Task: estimate the PET-OMat-S (machine-learned potential) result for tetragonal Ca2La4PdPt5 (I4/mmm).
Answer: incompressibility 70 GPa

Q: What does PET-OMAD-S (machine-learned potential) give for Cu7Ge (Fm-3m)?
A: The incompressibility is 140 GPa.

Task: estimate the r²SCAN result for cubic CMgTi3 (Pm-3m).
Answer: incompressibility 139 GPa

Task: estimate the GGA-PBEsol result for rhombohedral CaLuS2 (R-3m).
Answer: incompressibility 84 GPa

Q: What does GGA-PBEsol give for Sc4N3 (I4/mmm)?
A: The incompressibility is 170 GPa.

Q: What does PET-OMat-S (machine-learned potential) give for tetragonal MgPd2Ru (P4/mmm)?
A: The incompressibility is 142 GPa.

Task: estimate the GGA-PBEsol result for hexagonal HfPV (P-62m).
Answer: incompressibility 185 GPa

Task: estimate the GGA-PBEsol result for monoclinic HgMgSe3Zn (Cm).
Answer: incompressibility 54 GPa

Q: What does GGA-PBEsol give for tetragonal LiNi2P2 (I4/mmm)?
A: The incompressibility is 134 GPa.

Q: What does HSE give for TaMo3N4 (P-3m1)?
A: The incompressibility is 388 GPa.

Task: estimate the PET-OMat-S (machine-learned potential) result for rhombohedral LaOPZn (R-3m).
Answer: incompressibility 91 GPa

Task: estimate the PET-OMat-S (machine-learned potential) result for rhombohedral InO2V (R-3m).
Answer: incompressibility 116 GPa

Task: estimate the HSE result for tetragonal MoRuTaV (P4mm).
Answer: incompressibility 265 GPa

Task: estimate the GGA-PBEsol result for tetragonal Ag5SbZr (P4/mmm).
Answer: incompressibility 94 GPa

Task: estimate the GGA-PBEsol result for rhombohedral ordered In0.6Ga0.2Al0.2Sb (R3m).
Answer: incompressibility 46 GPa

Task: estimate the GGA-PBEsol result for tetragonal ordered WNbGe1.5Si2.5 (P4mm).
Answer: incompressibility 194 GPa

Task: estimate the GGA-PBEsol result for tetragonal Cs2SnSrTe4 (I-42m).
Answer: incompressibility 15 GPa

Q: What does PET-OMat-S (machine-learned potential) give for tetragonal PtRh2Sc (P4/mmm)?
A: The incompressibility is 183 GPa.

Task: estimate the GGA-PBEsol result for RbKTl2Au4Te4 (C2/m).
Answer: incompressibility 35 GPa

Q: What does MACE-MPA-0 (machine-learned potential) give for ZrNiGe (P-62m)?
A: The incompressibility is 154 GPa.

Task: estimate the GGA-PBEsol result for monoclinic C2Nb2TaV (Cm).
Answer: incompressibility 237 GPa

Task: estimate the GGA-PBEsol result for PdAuIn2 (P-3m1).
Answer: incompressibility 100 GPa

Task: estimate the r²SCAN result for tetragonal Al3Mn2Ru (P4/mmm) (remark: doubtful).
Answer: incompressibility 132 GPa

Task: estimate the GGA-PBEsol result for tetragonal AlCs2H5 (P4/mmm).
Answer: incompressibility 20 GPa

Task: estimate the PET-OMAD-S (machine-learned potential) result for SrMgAu2Ga2 (P-3m1).
Answer: incompressibility 64 GPa

Task: estimate the LAK result for cubic PbSn3 (Pm-3m).
Answer: incompressibility 36 GPa

Q: What does GGA-PBEsol give for cubic PtRhSi (F-43m)?
A: The incompressibility is 236 GPa.

Q: What does MACE-MPA-0 (machine-learned potential) give for tetragonal CdLaMg4 (P4/mmm)?
A: The incompressibility is 36 GPa.

Q: What does GGA-PBEsol give for Sn2Si3Ge5 (R3m)?
A: The incompressibility is 65 GPa.

Task: estimate the PET-OMAD-S+D3(BJ) (machine-learned potential) result for tetragonal lithium zinc phosphate (LiZnPO4) (I-4).
Answer: incompressibility 69 GPa

Q: What does SevenNet-l3i5 (machine-learned potential) give for ScZrZn (P4/nmm)?
A: The incompressibility is 84 GPa.

Task: estimate the HISS result for tetragonal Al2As7Ga2In3 (I-4m2).
Answer: incompressibility 73 GPa